{"formula": "FeCuC5N6O", "sg": "I4mm", "case": "+1.2% biaxial strain in the (001) plane", "xc": "DFT-HSE06", "remark": "doubtful: two programs disagree under PBEsol", "shortest N–X distance (X in the first shell) [Å]": 1.112}